At the HSE06-D3(BJ)//r2SCAN+rVV10 with a ωB97M-V cluster correction level, the etch step H(g) → H (on the site's own Si), with the surface's Si-C parted (the first reaction of H• near the Si-O back bond of (*CH2)2(*O)SiF; CH2 in place of two of the site's O neighbours) on α-cristobalite SiO2(101) with 4.9 single silanols per nm² (1.63 nm² cell) (remark: not checked against measurements) shows a pre-reaction adsorption energy (negative = favorable) of -0.03 eV and a reaction energy ΔE_r (product relative to isolated reactants) of 0.20 eV. At the HSE level, N vacancy close to the GaN(0001)/Al2SiO5 interface (3.5 Å into the GaN from interface 2, the N face, (000-1), of GaN against Al2SiO5, at a site bonded to 4 Ga) (remark: one site in one model; a metastable level; not converged with the cell's size; an unsure charge correction; this method missed its lab check) shows a (+3/+2) charge transition level above the VBM of GaN of 1.41 eV, a trap level (+3/+2) below E_C of GaN of 1.80 eV, a defect level (+3/+2) above E_V of a-Al2SiO5 of 2.36 eV, a (+3/+2) charge transition level below the CBM of amorphous Al2SiO5 of 3.35 eV, a (+2/+1) charge transition level above the VBM of GaN of 1.12 eV and a trap level (+2/+1) below E_C of GaN of 2.09 eV. At the LAK on r2SCAN geometries level, an In atom (bonded to 5 O; 3.95 Å from the defect) at an O vacancy (charge +2; the missing O was bonded to 3 In and 1 Zn; nearest metals In at 2.3 Å, In at 2.3 Å, In at 2.4 Å, Zn at 2.8 Å and Zn at 3.3 Å) in amorphous phase of In-Ga-Zn-O with 2:1:3 cation stoichiometry (remark: such values missed their lab check, which had only other elements; a learned potential made the glass) shows a quadrupole coupling constant C_Q of ¹¹⁵In of 159 MHz. At the binary-encounter-Bethe (BEB) theory on G0W0 levels//ωB97X-D3(BJ) level, gaseous TiCp(OH)3 (name: (cyclopentadienyl)trihydroxotitanium) (remark: not checked against measurements) shows an electron collisional ionisation rate coefficient in a Maxwellian plasma with kT_e = 2 eV of 5.6e-16 m³/s, an electron collisional ionisation rate coefficient in a Maxwellian plasma with kT_e = 3 eV of 4.4e-15 m³/s, an electron collisional ionisation rate coefficient in a Maxwellian plasma with kT_e = 5 eV of 2.8e-14 m³/s and an electron collisional ionisation rate coefficient in a Maxwellian plasma with kT_e = 10 eV of 1.5e-13 m³/s. At the r2SCAN molecular dynamics level, the recoil ejection of H2O from the surface of bare amorphous HfO2 plus 5.0 HBr/nm² (kick along the outward normal to the group H2O as a whole, which has 1 O-Hf bond to the surface and whose O lies 3.60 Å below the highest atom, 1.19 nm² cell at 0 K, one trajectory after a recoil of 4.162 eV) (remark: may be off, as the trajectory didn't conserve energy well; a learned potential made the glass) shows a z(8.03 fs) − z(0) for H2O of 0.53 Å, a z(17.26 fs) − z(0) for H2O of 1.05 Å, a z(28.34 fs) − z(0) for H2O of 1.53 Å, a z(46.98 fs) − z(0) for H2O of 2.00 Å, a z(93.32 fs) − z(0) for H2O of 2.51 Å and a z(120.32 fs) − z(0) for H2O of 3.03 Å. According to DD-r2SCAN, Ag on In's site in zinc-blende InP (space group F-43m) (net spin 1 μB at charge -1 and 0 μB at charge -2) (remark: from an extrapolated curve; such barriers missed their lab check, and real ones can be far lower) has a classical barrier for hole capture at charge state -2 (configuration-coordinate diagram) of 0.87 eV. At the r2SCAN+rVV10 level, the reaction O-H* + SiI4 → O-SiI3* + HI (first ligand exchange) on hydroxylated α-Al2O3(0001), with 15.3 bridging OH per nm² (1.37 nm² cell) shows a zero-point vibrational energy (ZPVE) correction to the barrier from the adsorbed state of -0.04 eV, a ΔE_ZPE of the TS, referenced to infinitely separated reactants of -0.04 eV, a ZPE contribution to the adsorption energy of the intact reactant of 0.01 eV and a zero-point energy correction to the reaction energy (separated reactants to separated products) of -0.17 eV. At the HSE06 on r2SCAN geometries level, an O atom (bonded to 2 Ga and 1 Zn; 3.27 Å from the defect) at an O vacancy (charge 0; the missing O was bonded to 2 Ga and 1 Zn; nearest metals Ga at 1.6 Å, Zn at 1.8 Å, Ga at 2.3 Å, Ga at 2.5 Å and Zn at 3.4 Å) in amorphous oxide of Ga and Zn in the atomic ratio 2:1 (remark: such values missed their lab check; a learned potential made the glass) shows a ¹⁷O NMR quadrupolar coupling parameter C_Q of 4.92 MHz. According to optB86b-vdW, ZrSSe (Se/Zr/S, bottom to top) atop monolayer SnS2, AbC CaB stacking (sites lettered from the bottom, anions in capitals, strained to a common lattice) (remark: not checked against measurements) has an out-of-plane potential difference (top minus bottom, in vacuum) of -86.1 mV. At the r²SCAN level, In interstitial near the amorphous Al2O3/amorphous InGa3Zn2O8 interface (4.9 Å into the amorphous Al2O3 from interface 2, bonded to 5 O at charge +3, bonded to 2 O at charge +1) (remark: one site in one model; shallow levels aren't counted; includes a wider rearrangement of the stack; the defect moves or rebonds away from this site) shows a stable charge state across the a-InGa3Zn2O8 band gap of 3 e. According to RPBE//rev-vdW-DF2, cleavage of TiF4* into TiF3* + F* on an Al3Ti(110) slab terminated by Al and pre-covered by 3.6 CH3CH(CH2)CH3 per nm² (1.4 nm² cell) (remark: the saddle has no imaginary mode on a rigid slab; the layer rearranges into a higher form than its reference, and a lower one may exist) has a transition-state energy referenced to the vapour-phase reactant of 1.18 eV and a change in transition-state energy from the clean surface, with both energies relative to the gas of 1.49 eV. According to HSE06 on r2SCAN geometries, an O atom (bonded to 1 In and 2 Ga at 1.85 to 2.05 Å) in amorphous oxide of In and Ga in the atomic ratio 1:5 (defect-free, quenched sample 8) (remark: such values missed their lab check; a learned potential made the glass) has a ¹⁷O NMR quadrupolar coupling parameter C_Q of 5.24 MHz.